HSE12s run on Pu3Ge (space group P4mm) finished: DOS within ~0.4 eV of EF = 0.617 states/eV per atom, highest spin magnetic moment among all atomic sites = 5.162 μ_B
DFT (r2SCAN) run on Si₇Ge₂Sn₅ (space group #160), (101̄0)-plane biaxial strain: -2.4% finished: unit cell dimension c = 69.63 Å, volumetric mass density = 4.505 g cm⁻³, average nearest-neighbour interatomic distance = 2.448 Å, shortest Sn nearest-neighbour distance = 2.539 Å, longest Sn–neighbour distance in the first coordination sphere = 2.772 Å, strain along the (101̄0) plane normal = 1.546 %
DFT (r2SCAN) run on Hf₃CoBi (space group #11) finished: average volume per atom = 20.8 Å³ per atom
MACE-MPA-0 (machine-learned potential) run on HfNi₆Al (space group #38) (remark: without LO-TO splitting) finished: highest phonon wavenumber at q = 0 (without LO–TO splitting) = 296 1/cm
DFT (PBEsol) run on Zn₈S₅Se₂Te (space group #156) finished: average volume per atom = 21.0 Å³ per atom
DFT (r2SCAN) run on Cs4RbKBi2 (space group P-6) finished: E_f = -0.51 eV atom⁻¹
PBEsol+DMFT run on Ti₂VPtN (space group #123) finished: largest long-lived d-shell local moment in the paramagnetic state = 0.705 μ_B, instantaneous d-shell moment (maximum over sites) = 1.970 μ_B, ratio of the quasiparticle effective mass to the band mass = 1.575
MACE-MPA-0 (machine-learned potential) run on Nb₂RuCo₃ (space group #166) (remark: without LO-TO splitting) finished: highest phonon wavenumber at q = 0 (without LO–TO splitting) = 309 1/cm
DFT (r2SCAN) run on HfNb₂MoC₄ (space group #12), -0.75% axial strain in the [001] direction finished: unit-cell edge length a = 10.52 Å, unit cell dimension b = 3.172 Å, unit cell dimension c = 5.471 Å, volumetric mass density = 9.388 g cm⁻³, average nearest-neighbour interatomic distance = 2.214 Å, shortest Nb nearest-neighbour distance = 2.195 Å
PET-OMat-S (machine-learned potential) run on NaCuGa₂Te₄ (space group #121) finished: modulus of rigidity (Hill average) = 11.49 GPa, Young's modulus (Voigt–Reuss–Hill average) = 30.99 GPa, C11 = 44.30 GPa, C12 = 29.94 GPa, C13 = 27.54 GPa, C33 = 49.34 GPa
PET-OMAD-S (machine-learned potential) run on WC-type RuB, -0.8% axial strain in the [112̄0] direction finished: ΔE vs. the undeformed cell = 0.909 meV/atom, applied uniaxial stress (σ > 0 for tension) = -3.537 GPa
PET-MAD-S 1.6 (machine-learned potential) run on Y₅TiZn₆ (space group #71) finished: modulus of rigidity (Hill average) = 27.46 GPa, Young's modulus (Voigt–Reuss–Hill average) = 71.98 GPa, Poisson's ratio (Voigt–Reuss–Hill average) = 0.311, aggregate compressional wave velocity VP = 4.175 km s⁻¹, transverse sound velocity vt of the polycrystalline aggregate = 2.188 km s⁻¹, θD from elastic constants = 262.6 K
DFT (r2SCAN) run on KRbCd2Ir2Cl12 (space group C2) finished: theoretical energy gap = 2.56 eV
OFR2 run on InGaAl₂Sb₄ (space group #16) finished: DOS within ~0.2 eV of EF = 0.368 states/eV per atom
PBEsol+SOC run on Bi₂CN₂O₂ (space group #164) finished: reciprocal of the direction-averaged inverse hole effective mass = 0.978 m₀
SevenNet-0 (machine-learned potential) run on rutile NiO₂ (remark: doubtful: it includes the strain energy of another functional's geometry) finished: structural energy difference relative to the P3̄m1 form = 183.0 meV/atom